Calculated properties

[DD-r2SCAN] cubic diamond (carbon), Ge at a substitutional site paired with the C self-interstitial (Ge_C–Cᵢ), in its lowest form at each charge (remark: the spin is unsure): relaxation volume (charge 0) = 21.3 Å³, slope of the formation energy with tensile biaxial strain in the (001) plane (charge 0, minimum over orientations) = -1305 meV/%, slope of the formation energy with tensile biaxial strain in the (001) plane (charge 0, maximum over orientations) = -723 meV/%, slope of the formation energy with tensile strain under uniaxial stress along [110] (charge 0, minimum over orientations) = -693 meV/%, slope of the formation energy with tensile strain under uniaxial stress along [110] (charge 0, maximum over orientations) = -337 meV/%
[r2SCAN+rVV10] β-Si₃N₄(0001) surface terminated with 6.0 NH₂ and 6.0 NH per nm², gain peak (mostly the Mo-N stretch of N bonded to C and Mo) in the infrared difference spectrum (after less before, reacting groups only, field normal to the surface, 20 cm-1 line width) of the step N-H* + Mo(NtBu)2(NMe2)2 → N-Mo(NtBu)2(NMe2)* + HNMe2, 1.5 nm² cell (remark: not checked against measurements; the product may have lower forms): infrared intensity gained (per cell, as that of one line of the same height) = 33 km/mol
[PW6B95-D3(BJ)//ωB97X-D3(BJ)] gas-phase reaction of HfI₄ with (CH₃)₃CNH₂ to form Hf((CH₃)₃CNH)I3 by proton transfer and HI elimination (remark: the same calculation in ωB97M-V missed its lab check on transition metals' reaction enthalpies): reaction enthalpy at 298 K = 47.3 kJ/mol
[r²SCAN] tetragonal rutile stannic oxide, F substitutional on O paired with a Ga substitutional on Sn (F_O–Ga_Sn), in its lowest form at each charge (remark: not checked against measurements): lowest principal value of the elastic dipole (positive if it expands the crystal) (charge 0) = -9.5 eV, middle principal value of the elastic dipole (positive if it expands the crystal) (charge 0) = -6.9 eV, highest principal value of the elastic dipole (positive if it expands the crystal) (charge 0) = -0.2 eV
[GGA-PBEsol] fcc Cu Σ9 (221)[11̄0] symmetrical tilt grain boundary with Ga impurity, one solute atom per 0.77 nm² (remark: only its sign in r2SCAN was checked against measurements): Rice-Wang change in the work of separation per solute atom (negative if embrittling) (solute at its most stable site on either fracture surface) = -0.36 eV
[PBEsol on HSE06 geometries] monoclinic zirconium dioxide (P2₁/c, monoclinic), Ag substitutional on Zr (Ag_Zr), charge +2, spin 1/2, about C1 symmetry, nucleus: Ag with 6 O at 1.96 to 2.10 Å, part of the defect, 2.87 Å from the atom with the most spin (remark: a lower, rearranged state exists): net spin on the atom (in its Voronoi cell) = -0.004 electrons
[r2SCAN+rVV10//rev-vdW-DF2] SiH3SiH2SiH2 adsorbed on Si-terminated IrSi(011) (axes b < a < c) precovered with 4.4 PF3 per nm², 1.57 nm² cell (remark: the same calculation in rev-vdW-DF2 missed its lab check on clean surfaces; an adsorbate has partly split; an adsorbed state may be short-lived): change in adsorption energy from the clean surface (positive if weaker) = 1.48 eV
[r2SCAN+rVV10] Ge(110) with every top Ge atom bearing a single H, etch step (*Ge)(*GeH)2GeBr + Br(g) → (*GeH)2GeBr2 + *Ge• (Br• breaking the Ge-Ge back bond), 1.36 nm² cell (remark: without the halogen atom's spin-orbit coupling): zero-point correction to the reaction energy (from the separated reactants to the product) = 0.01 eV
[LAK on r2SCAN geometries] amorphous In-Ga mixed oxide with a molar In-to-Ga ratio of 2:1, O atom (bonded to 3 In and 1 Ga; 2.75 Å from the defect) at interstitial H (charge -1; as H on metal; nearest metals Ga at 1.8 Å, In at 1.9 Å, Ga at 2.5 Å, Ga at 2.9 Å and Ga at 3.1 Å) (remark: such values missed their lab check; a learned potential made the glass; usually not the lowest form at this charge): quadrupole coupling C_Q of ¹⁷O = 1.73 MHz
[G0W0@ωB97X-D3(BJ)//ωB97X-D3(BJ)] gaseous InPhCl2, name: dichloro(phenyl)indium: binding energy of occupied level 1 (counted from the highest, with levels of like energy grouped) = 9.8 eV
[RPBE] Co diffusion along the (112̄4)[11̄00] symmetric tilt grain boundary in hcp Ru (remark: the same calculation in r2SCAN missed its lab check): energy of the substitutional Co above the most stable state of Co there = 0.00 eV, energy of the pair of substitutional Co and a vacancy on Ru sites above the most stable state of Co there = 1.30 eV, energy of the Co interstitial or interstitialcy above the most stable state of Co there = 0.26 eV
[r2SCAN on r2SCAN+rVV10 geometries] Si0.5Ge0.5(100), with OH on each dimer's Si and H on its Ge, on alternate sides of the row, Si atom (in SiH3; bonded to 3 H, and to O of the surface) of the adsorbed product of the step O-H* + SiH3(NiPr2) → O-SiH3* + HNiPr2, coverage 0.82 per nm² (remark: one random arrangement of the alloy; the product may have lower forms): Bader charge of Si (ground state) = 2.78 e, Bader charge of Si (with the core hole, counting its charge) = 2.12 e, adsorbate's gain of Bader electrons with the core hole (which overstates the charge transfer) = 0.29